With GGA-PBEsol, we obtain for a neutral V_Bi center in BiSc4Se2 [P2_1/m] (supercell of 28 atoms) a N(E) within ~0.4 eV of EF of 0.758 states/eV per atom.